DFT results

r2SCAN+rVV10 run on Zr₃SeTe₅ (P3m1), +1.6% biaxial strain in the (0001) plane finished: DOS within ~0.2 eV of EF = 0.177 states/eV per atom
BEEF-vdW run on ScAgZnAl (F4̄3m), on the lattice of ScCuZnAl finished: DOS within ~0.2 eV of EF = 0.289 states/eV per atom, Fermi-surface average of vF = 7.972 10⁵ m/s, unscreened plasma energy averaged over polarisation directions = 5.671 eV, ⟨ρλ⟩ (orientational average) = 12.19 10⁻¹⁶ Ω m²
PBEsol+SOC run on AuIn2 (Fm-3m), +1.6% uniaxial strain along [111] finished: DOS within ~0.2 eV of EF = 0.346 states/eV per atom, Fermi-surface average of vF = 10.82 10⁵ m/s, axial stress under uniaxial loading (tensile positive) = 0.920 GPa
r2SCAN+SOC run on AgRuAu₂ (I4̄m2) finished: DOS within ~0.2 eV of EF = 0.703 states/eV per atom, max. atomic spin moment ms = 2.060 μB, largest single-atom μ_orb (magnitude) = 0.063 μB
rVV10 run on WTiS2Se2 (P-6m2), on the lattice of WNbS2Se2 finished: DOS within ~0.2 eV of EF = 0.194 states/eV per atom
hybrid DFT (HSE06) run on CaMgAu₂ (P4/mmm), +3.6% shear strain between [100] and [001] finished: DOS within ~0.2 eV of EF = 0.352 states/eV per atom, Fermi-surface average of vF = 8.815 10⁵ m/s, E_strained − E_unstrained = 2.116 meV atom⁻¹, σ_shear = 0.921 GPa
vdW-DF3-opt2 run on LaYSeTe (R3m) finished: DOS within ~0.2 eV of EF = 0.471 states/eV per atom, Fermi-surface average of vF = 4.503 10⁵ m/s
r2SCAN+rVV10 run on LaYRhCu (Amm2) finished: DOS within ~0.2 eV of EF = 0.623 states/eV per atom, Fermi-surface average of vF = 4.193 10⁵ m/s
DFT (LDA) run on Al2SbAs (P4/mmm), +2.4% uniaxial strain along [110] finished: DOS within ~0.2 eV of EF = 0.519 states/eV per atom, Fermi-surface average of vF = 6.192 10⁵ m/s
hybrid DFT (HSE06) run on CoIr₇ (Fm3̄m) finished: DOS within ~0.2 eV of EF = 0.561 states/eV per atom, spin polarisation of the electronic states near the Fermi level = -7.51 %, isotropic shear modulus μ (Hill approximation) = 222.5 GPa, E_Hill = 551.0 GPa, elastic tensor component C11 = 575.9 GPa, elastic tensor component C12 = 238.4 GPa
DFT (LDA) run on Ti₄AlC₂As (P6̄m2) finished: DOS within ~0.2 eV of EF = 0.577 states/eV per atom
DFT (r2SCAN) run on TaWMoAs₃ (R3) finished: DOS within ~0.2 eV of EF = 0.570 states/eV per atom
DFT-PBEsol run on Lu₂RuP (Amm2), on the lattice of La2RuP finished: DOS within ~0.2 eV of EF = 0.603 states/eV per atom, Fermi-surface average of vF = 3.318 10⁵ m/s, unscreened plasma energy averaged over polarisation directions = 2.962 eV, ⟨ρλ⟩ (orientational average) = 22.31 10⁻¹⁶ Ω m²
r2SCAN+rVV10 run on TaRh₅ (Cmmm) finished: DOS within ~0.2 eV of EF = 0.737 states/eV per atom
DFT (r2SCAN) run on Ta5Al (Cmmm) finished: DOS within ~0.2 eV of EF = 0.931 states/eV per atom, unscreened plasma energy averaged over polarisation directions = 4.409 eV, ⟨ρλ⟩ (orientational average) = 10.33 10⁻¹⁶ Ω m²
DFT (r2SCAN) run on L21 TiCu₂Al, +3% uniaxial strain along [110] finished: DOS within ~0.2 eV of EF = 0.407 states/eV per atom, Fermi-surface average of vF = 5.145 10⁵ m/s, E_strained − E_unstrained = 6.038 meV atom⁻¹, axial stress under uniaxial loading (tensile positive) = 5.328 GPa
optB88-vdW run on MgRhAgGa (F4̄3m) finished: DOS within ~0.2 eV of EF = 0.465 states/eV per atom, Fermi-surface average of vF = 7.239 10⁵ m/s
HISS run on Mo₄Ru₃Al (P4/mmm), on the lattice of Ta4Ru3Al finished: DOS within ~0.2 eV of EF = 0.568 states/eV per atom
DFT (LDA) run on BaMgAlSn2 (I-4m2) finished: DOS within ~0.2 eV of EF = 0.410 states/eV per atom
DFT (LDA) run on Zn₃TiRh₄ (P4/mmm) finished: DOS within ~0.2 eV of EF = 0.370 states/eV per atom
hybrid DFT (HSE06) run on Ir₃In₂Al (P4/mmm), +3.6% biaxial strain in the (001) plane, other dimensions held finished: DOS within ~0.2 eV of EF = 0.270 states/eV per atom, E_strained − E_unstrained = 54.03 meV atom⁻¹, mean in-plane normal stress in the tension-positive convention = 14.07 GPa
DFT (r2SCAN) run on Mg₄PdGa (I422) finished: DOS within ~0.2 eV of EF = 0.314 states/eV per atom
AM05 run on TaWS₃Te (P3m1), +2% uniaxial strain along [1-100] finished: DOS within ~0.2 eV of EF = 0.437 states/eV per atom
AM05 run on Sc3GeTe2 (P-3m1), on the lattice of Y3GeTe2 finished: DOS within ~0.2 eV of EF = 0.554 states/eV per atom
r2SCAN+SOC run on BaMgPdCd (R3m) finished: DOS within ~0.2 eV of EF = 0.594 states/eV per atom, Fermi-surface average of vF = 5.244 10⁵ m/s
hybrid DFT (HSE06) run on ZrMo₃Ga₂C₂ (P3m1) finished: DOS within ~0.2 eV of EF = 0.327 states/eV per atom
r2SCAN+rVV10 run on Mg2CoSn (P63/mmc), -2% uniaxial strain along [11-20] finished: DOS within ~0.2 eV of EF = 0.526 states/eV per atom, E_strained − E_unstrained = 2.821 meV atom⁻¹, axial stress under uniaxial loading (tensile positive) = -2.542 GPa
DFT (r2SCAN) run on PtAg8 (I4/mmm) finished: DOS within ~0.2 eV of EF = 0.247 states/eV per atom
DFT (LDA) run on Li₂IrGa (F4̄3m) finished: DOS within ~0.2 eV of EF = 0.290 states/eV per atom, Fermi-surface average of vF = 8.245 10⁵ m/s
hybrid DFT (HSE06) run on TaCuGe2 (P4/nmm) finished: DOS within ~0.2 eV of EF = 0.243 states/eV per atom, isotropic shear modulus μ (Hill approximation) = 84.60 GPa, E_Hill = 215.5 GPa, elastic tensor component C11 = 259.6 GPa, elastic tensor component C12 = 130.2 GPa, elastic tensor component C13 = 107.5 GPa
DFT (LDA) run on Ti3NbNi2 (P4/mmm) finished: DOS within ~0.2 eV of EF = 1.284 states/eV per atom
DFT (LDA) run on WRu₄Al₃ (Pmmm) finished: DOS within ~0.2 eV of EF = 0.467 states/eV per atom